DFT results

## 4H-carborundum, chlorine-phosphorus pair (ClC–PSi), 4H polytype, charge -1, spin 1/2, on the hexagonal site of C and the quasi-cubic site of Si, about C1 symmetry, nucleus: Cl with 2 Si at 2.11 to 2.41 Å, part of the defect, 2.41 Å from the atom with the most spin
hybrid DFT (HSE06) results
remark: the isotropic part lacks core polarization; in a test radical the isotropic part was over 25% off the all-electron value
a_iso(³⁵Cl): 28.6 MHz
anisotropic HFCC b for ³⁵Cl (A∥ = a_iso + 2b): 3.08 MHz